DFT results

## MgZrRuRh (F-43m), (110) surface plane, 6.7 Å thick layer
r2SCAN+D3(BJ)-ATM results
electronic DOS in a window of about ±0.2 eV centered on the Fermi energy: 0.680 states/eV per atom

## CoCu2 (P2/m), (001) surface plane, 18.5 Å thick layer
HSE results
WF: 4.83 eV

## ordered Sn0.6Si0.4 (Cm), neutral silicon vacancy (VSi) (site 2 of 4), 30-atom cell, Si-rich growth conditions
HSE results
remark: doubtful: it includes the strain energy of another functional's geometry
defect formation enthalpy ΔHf: 2.16 eV

## In3Ga3PAs5 (Cm)
PET-OMAD-S (machine-learned potential) results
enthalpy of formation: -0.24 eV atom⁻¹

## Sr2Ca2Mg (I4/mmm), (110) surface plane, 11.7 Å thick layer
r²SCAN results
specific surface energy: 0.46 J m⁻²

## V2Co2Zn (P4/mbm), (100) surface plane, 10.1 Å thick layer
LDA results
WF: 3.87 eV

## PtPdNi2 (R-3m)
GGA-PBEsol results
mean atomic volume: 12.9 Å^3/atom

## Mg2TiSiN4 (Pmn21)
MN15-L results
hole effective mass mh* harmonically averaged over directions: 1.342 m₀